DFT results

We ran DFT (r2SCAN) on the (0001) surface of Ni₃Pt₄ (R3, no. 146) and found that its surface energy is 1.72 J/m2. We ran DFT (r2SCAN) on the (0001) surface of HoNbB4 (P6/mmm) (remark: on (0001), next to Ho) and found that its activation barrier Ea for NH₃(ads) dissociation calculated with the r2SCAN functional is 0.69 eV, its adsorption energy ΔE_ads of NH₃ dissociated into neighboring fragments, calculated with r2SCAN is -3.16 eV and its energy of the NH₃ dissociation transition state with the r2SCAN functional is -0.402 eV. We ran the study of adsorption in HSE06 (starting from r²SCAN+rVV10's structures) on the (113̄) surface of YCu₂Ga₃ (C2/m, no. 12) and found that its Ead of H using HSE06 is -0.423 eV. We ran hybrid DFT (HSE06) on CaTeO₄ (Pbcn, no. 60) and found that its calculated bandgap is 4.39 eV. When the (31-2) surface of CuCdGaTe3 (Cm) is calculated with DFT (r2SCAN), the surface energy is 0.37 J/m2. We ran DFT (r2SCAN) on LiCaAs (Pnma) (remark: no self-trapped carrier was found) and found that its EST (hole) is 0.00 eV. We ran DFT (r2SCAN) on PbZrS₃ (Pnma, no. 62) and found that its ΔHf is -1.36 eV atom⁻¹. We ran r²SCAN+rVV10 on Co₂Ir (Cm, no. 8) and found that its ΔHf is 0.03 eV atom⁻¹. We ran r²SCANh on Zn₇BeTi₈N₁₆ (P1, no. 1) and found that its cell volume per atom is 11.6 Å³ per atom. We ran DFT-PBEsol on La₂Th₂C₃ (R3̄m, no. 166) (compare: elements) and found that its V_PBEsol is 22.35 Å³ per atom and its formation energy calculated with the PBEsol functional is -0.213 eV atom⁻¹. When LaNi₃Cu₂ (P6/mmm, no. 191) is calculated with DFT (r2SCAN), the ΔHf is -0.22 eV atom⁻¹. In the lab, LaNi3Cu2 (P6/mmm) shows a formation enthalpy of -128.3 kJ/mol (298 K). We ran GW (G₀W₀@HSE06) on orthorhombic Sr₂Ge (start: HSE06) and found that its calculated bandgap is 1.04 eV.